Calculated properties

| formula | space group | system | theory | remark | result |
|---|---|---|---|---|---|
| gas-phase reaction Ru(tmm)(CO)2 + C6H5OH → RuH(OC6H5)(tmm)(CO)2 | - | second reactant: a molecular model of a phenolic hydroxyl; surface modeled: an oxidised carbon mask, or a resist; tmm: trimethylenemethane | ωB97X-V | a species has a lower, rearranged form; a species is a high-lying triplet, not what would really form | distance in the product between the formerly bonded H and O atoms 2.96 angstrom; Mayer bond index for the cleaved H-O bond in the product 0.00; product Ru-H bond length (bond formed by the reaction) 1.55 angstrom; Mayer bond order of the new Ru-H bond in the product 0.92; product Ru-O bond length (bond formed by the reaction) 1.99 angstrom; Mayer bond order of the new Ru-O bond in the product 0.53 |
| product complex of the gas-phase protolysis Ir(acac)(cod) + CH3OH → Ir(CH3O)(cod) + Hacac | - | singlet; Hacac: acetylacetone (enol), acac: acetylacetonate, cod: 1,5-cyclooctadiene | ωB97X-D3(BJ) | - | separation of the hydrogen and oxygen atoms between which the reaction forms a bond 0.99 angstrom; Mayer bond index of the H-O bond that the reaction creates 0.91 |
| reactant complex of the gas-phase reaction CH3C(O)OH + Si(OH)(OSiH3)3 → H2O + Si(OSiH3)3(OC(O)(CH3)) | - | singlet; second reactant: a molecular model of a lone silanol; surface modeled: silica | ωB97X-D3(BJ) | - | distance between the H and O atoms whose bond is broken in the reaction 0.99 angstrom; Mayer bond order of the H–O bond broken in the reaction 0.93; distance between the Si and O atoms whose bond is broken in the reaction 1.66 angstrom; Mayer bond order of the Si–O bond broken in the reaction 1.18; separation of the hydrogen and oxygen atoms between which the reaction forms a bond 1.74 angstrom; Mayer bond index of the H-O bond that the reaction creates 0.07 |
| transition state of the gas-phase protolysis Cu(acac)2 + HCOOH → Cu(HCOO)(acac) + Hacac | - | doublet path; Hacac: acetylacetone (enol), acac: acetylacetonate | ωB97X-D3(BJ) | - | distance between the H and O atoms of the bond being made 1.00 angstrom; Mayer bond order between the bond-forming H and O atoms 0.86 |
| the gas-phase reaction MoOCl4 + B(OH)(OSiH3)2 → Mo(OB(OSiH3)2)(OH)Cl4 | - | second reactant: a molecular model of boron's hydroxyl; surface modeled: silica | ωB97X-D3(BJ) | - | distance in the product between the formerly bonded H and O atoms 3.34 angstrom; Mayer bond index for the cleaved H-O bond in the product 0.00; product Mo-O bond length (bond formed by the reaction) 1.81 angstrom; Mayer bond order of the new Mo-O bond in the product 1.10; product H-O bond length (bond formed by the reaction) 0.97 angstrom; Mayer bond order of the new H-O bond in the product 0.91 |
| product complex of the gas-phase reaction Al(CH3CH(CH3)O)(CH3)2 + Si(OH)(OSiH3)3 → Al(OSi(OSiH3)3)(CH3)2 + CH3CH(CH3)OH | - | singlet; second reactant: a molecular model of a lone silanol; surface modeled: silica | ωB97X-D3(BJ) | - | separation of the hydrogen and oxygen atoms between which the reaction forms a bond 0.98 angstrom; Mayer bond index of the H-O bond that the reaction creates 0.88 |
| transition state of the gas-phase reaction CoCp(CO) + Si(OH)2(OSiH3)2 → CoH(OSi(OH)(OSiH3)2)Cp(CO) | - | singlet path; second reactant: a molecular model of a geminal silanol; surface modeled: silica | ωB97X-D3(BJ) | - | d(H–O) of the breaking bond 1.38 angstrom; bond order (Mayer) of the H–O bond undergoing cleavage 0.26; distance between the Co and H atoms of the bond being made 1.48 angstrom; Mayer bond order between the bond-forming Co and H atoms 0.61; distance between the Co and O atoms of the bond being made 1.93 angstrom; Mayer bond order between the bond-forming Co and O atoms 0.52 |
| the reactant complex of the gas-phase reaction Mo(cyclo[CH2CHCHCHCHCHCH])(CO)2 + C6H5OH → MoH(cyclo[CH2CHCHCHCHCHCH])(OC6H5)(CO)2 | - | singlet; second reactant: a molecular model of a phenolic hydroxyl; surface modeled: an oxidised carbon mask, or a resist | ωB97X-D3(BJ) | - | distance between the H and O atoms whose bond is broken in the reaction 0.97 angstrom; Mayer bond order of the H–O bond broken in the reaction 0.94; separation of the molybdenum and hydrogen atoms between which the reaction forms a bond 3.76 angstrom; Mayer bond index of the Mo-H bond that the reaction creates 0.00; separation of the molybdenum and oxygen atoms between which the reaction forms a bond 3.96 angstrom; Mayer bond index of the Mo-O bond that the reaction creates 0.00 |
| TS of the silylation Si(OCH3)4(g) + SiH4(g) → CH3OSi(OCH3)(SiH3)OCH3(g) + CH3OH(g) | - | via the spin-singlet route | ωB97X-D3(BJ) | - | distance between the H and O atoms of the bond being made 1.07 angstrom; Mayer bond order between the bond-forming H and O atoms 0.65 |
| copper dialuminide (CuAl2) | I4/mcm, no. 140 | pair of hydrogen and oxygen interstitials, theta phase, supercell of 96 atoms when defect-free | DFT-r2SCAN | - | H–O interatomic distance (most energetically favourable geometry identified) 2.90 angstrom |
| gas-phase reaction RuO4 + B(OH)(OSiH3)2 → RuO3(OB(OSiH3)2)(OH) | - | second reactant: a molecular model of boron's hydroxyl; surface modeled: silica | ωB97X-D3(BJ) | a species has a lower, rearranged form | distance in the product between the formerly bonded H and O atoms 1.97 angstrom; Mayer bond index for the cleaved H-O bond in the product 0.00; product Ru-O bond length (bond formed by the reaction) 1.99 angstrom; Mayer bond order of the new Ru-O bond in the product 0.66; product H-O bond length (bond formed by the reaction) 0.97 angstrom; Mayer bond order of the new H-O bond in the product 0.93 |
| the reactant complex of the gas-phase reaction Ru(cymene) + Si(OH)4 → RuH(OSi(OH)3)(cymene) | - | triplet; second reactant: a molecular model of a silanol, in a model with no Si-H; surface modeled: silica; cymene: p-cymene | ωB97X-D3(BJ) | - | distance between the H and O atoms whose bond is broken in the reaction 0.96 angstrom; Mayer bond order of the H–O bond broken in the reaction 0.93; separation of the ruthenium and hydrogen atoms between which the reaction forms a bond 2.80 angstrom; Mayer bond index of the Ru-H bond that the reaction creates 0.00; separation of the ruthenium and oxygen atoms between which the reaction forms a bond 2.28 angstrom; Mayer bond index of the Ru-O bond that the reaction creates 0.21 |
| gas-phase reaction HN(CH3)2 + Si(OCH3)(OSiH3)3 → CH3OH + Si(OSiH3)3(N(CH3)2) | - | second reactant: a molecular model of a methoxy group; surface modeled: silica | ωB97X-D3(BJ) | - | H-O bond length in the first product (bond formed by the reaction) 0.96 angstrom; Mayer bond order (MBO) of the newly formed H–O bond in the first product 0.98; distance between the newly bonded Si and N atoms in the second product 1.69 angstrom; Mayer bond order of the new Si-N bond in the second product 1.21; Si Hirshfeld charge (reaction site, product 2) 0.57 e |
| Ru(C6H6)···Si(OH)(NH2)3 precursor complex en route to RuH(OSi(NH2)3)(C6H6) in the gas phase | - | triplet; second reactant: a molecular model of a silanol on nitride; surface modeled: silicon nitride | ωB97X-D3(BJ) | - | distance between the H and O atoms whose bond is broken in the reaction 0.97 angstrom; Mayer bond order of the H–O bond broken in the reaction 0.89; separation of the ruthenium and hydrogen atoms between which the reaction forms a bond 2.73 angstrom; Mayer bond index of the Ru-H bond that the reaction creates 0.04; separation of the ruthenium and oxygen atoms between which the reaction forms a bond 3.38 angstrom; Mayer bond index of the Ru-O bond that the reaction creates 0.00 |
| the transition state of the gas-phase silylation Pt(acac)2 + SiH4 → Pt(SiH3)(acac) + Hacac | - | singlet path, step 2 of 2; Hacac: acetylacetone (enol), acac: acetylacetonate | ωB97X-D3(BJ) | - | separation of the hydrogen and oxygen atoms between which the reaction forms a bond 1.90 angstrom; Mayer bond index of the H-O bond that the reaction creates 0.05 |
| reactant complex for CH3C(O)OH + cyclo[OSiH2OSiH2] → CH3C(O)OSiH2OSiH2OH in the gas phase | - | singlet; second reactant: a molecular model of a siloxane ring of two Si; surface modeled: silica | ωB97X-D3(BJ) | - | distance between the H and O atoms whose bond is broken in the reaction 1.01 angstrom; Mayer bond order of the H–O bond broken in the reaction 0.90; distance between the Si and O atoms whose bond is broken in the reaction 1.72 angstrom; Mayer bond order of the Si–O bond broken in the reaction 0.89; separation of the hydrogen and oxygen atoms between which the reaction forms a bond 1.59 angstrom; Mayer bond index of the H-O bond that the reaction creates 0.14 |
| the reactant complex of the gas-phase reaction MoOF4 + B(OH)(OSiH3)2 → Mo(OB(OSiH3)2)(OH)F4 | - | singlet; second reactant: a molecular model of boron's hydroxyl; surface modeled: silica | ωB97X-D3(BJ) | - | distance between the H and O atoms whose bond is broken in the reaction 0.97 angstrom; Mayer bond order of the H–O bond broken in the reaction 0.87; separation of the molybdenum and oxygen atoms between which the reaction forms a bond 2.40 angstrom; Mayer bond index of the Mo-O bond that the reaction creates 0.20; separation of the hydrogen and oxygen atoms between which the reaction forms a bond 4.42 angstrom; Mayer bond index of the H-O bond that the reaction creates 0.00 |
| gas-phase reaction HN(CH3)2 + Si(OH)(OSiH3)3 → H2O + Si(OSiH3)3(N(CH3)2) | - | second reactant: a molecular model of a lone silanol; surface modeled: silica | ωB97X-D3(BJ) | - | H-O bond length in the first product (bond formed by the reaction) 0.96 angstrom; Mayer bond order (MBO) of the newly formed H–O bond in the first product 1.00; distance between the newly bonded Si and N atoms in the second product 1.69 angstrom; Mayer bond order of the new Si-N bond in the second product 1.21; Si Hirshfeld charge (reaction site, product 2) 0.57 e |
| the product complex of the gas-phase reaction Hf(CH3O)(MeCp)2(CH3) + Si(NH2)4 → Hf(NHSi(NH2)3)(MeCp)2(CH3) + CH3OH | - | singlet; second reactant: a molecular model of an amino group; surface modeled: silicon nitride | ωB97X-D3(BJ) | - | separation of the hydrogen and oxygen atoms between which the reaction forms a bond 0.98 angstrom; Mayer bond index of the H-O bond that the reaction creates 0.87 |
| transition state of the gas-phase addition Mo((CH3)3CN)2(N(CH3)2)2 + H2O → Mo((CH3)3CNH)((CH3)3CN)(N(CH3)2)2(OH) | - | via the spin-singlet route | ωB97X-D3(BJ) | - | d(H–O) of the breaking bond 1.26 angstrom; bond order (Mayer) of the H–O bond undergoing cleavage 0.49; distance between the Mo and O atoms of the bond being made 2.40 angstrom; Mayer bond order between the bond-forming Mo and O atoms 0.50; distance between the H and N atoms of the bond being made 1.24 angstrom; Mayer bond order between the bond-forming H and N atoms 0.43 |
| transition state of the gas-phase protolysis Rh(acac)(cod) + N2H4 → Rh(NH2NH)(cod) + Hacac | - | singlet path; Hacac: acetylacetone (enol), acac: acetylacetonate, cod: 1,5-cyclooctadiene | ωB97X-D3(BJ) | - | distance between the H and O atoms of the bond being made 1.11 angstrom; Mayer bond order between the bond-forming H and O atoms 0.70 |